Computed values

crystal  space group  case  measured  functional  result
orthorhombic potassium chromate(VI)  Cmcm, #63  -  K2CrO4 (tarapacaite, Pnma): density = 2.73 g/cm³  GGA-PBEsol  crystal density 2.610 g/cm3; average nearest-neighbour interatomic distance 1.944 angstrom; unit-cell parameter a 6.146 angstrom; b-axis length 10.09 angstrom; c 7.968 angstrom; mean radius of the first coordination shell around the potassium site 2.693 angstrom
cubic TiNbCl6  Fm-3m, #225  external pressure of 2 GPa  -  WC  density of electronic states g(E) within roughly 0.2 eV on either side of the Fermi level 0.568 states/eV per atom
SnPt2Te6  P-3m1  -2.4% uniaxial strain along [0001]  -  revPBE  density of electronic states g(E) within roughly 0.2 eV on either side of the Fermi level 0.441 states/eV per atom
monoclinic YSc6InN8  C2/m, #12  -  -  DFT-LDA  E_f -2.0 eV per atom
rutile stannic oxide  -  uniaxially strained by +1.5% along [001]  -  GGA-PBE  lowest Γ-point phonon frequency excluding acoustic modes (imaginary reported as negative) 110.5 1/cm
W4S7Se  Cm  -  -  r2SCAN+rVV10  hole effective mass m_h* harmonically averaged over directions 0.625 m_0
orthorhombic Co2PtNi  Pmmm, #47  -  -  DFT-LDA  total magnetic moment per atom 1.2 μB per atom
rhombohedral dimolybdenum nitride  R-3m, #166  -  Mo2N (phase not stated): formation enthalpy = -19.5 kcal/mol (298.15 K, combustion calorimetry)  GGA-PBE  E_f -0.3 eV per atom
ordered In0.5Ga0.5Se  -  two-dimensional crystal, strained +0.75% along both in-plane axes  -  r²SCAN  lowest Γ-point phonon frequency excluding acoustic modes (imaginary reported as negative) 46.86 1/cm
hexagonal WC2  P6_222, #180  -  -  LAK  density of electronic states g(E) within roughly 0.2 eV on either side of the Fermi level 0.301 states/eV per atom
tetragonal Pb2NbZrO6  P4/mmm, #123  -  -  GGA-PBEsol  unit-cell parameter a 4.091 angstrom; c 8.188 angstrom; crystal density 8.418 g/cm3; average nearest-neighbour interatomic distance 2.198 angstrom
trigonal Ga2AlP2Sb  P3m1, #156  in the Ga2AlAs2Sb lattice  -  GGA-PBEsol  Voigt–Reuss–Hill shear modulus 36.50 GPa; polycrystalline Young's modulus (Hill) 87.62 GPa; elastic stiffness coefficient c11 100.4 GPa; elastic stiffness coefficient c12 26.78 GPa; elastic stiffness coefficient c13 17.84 GPa; elastic stiffness coefficient c33 112.9 GPa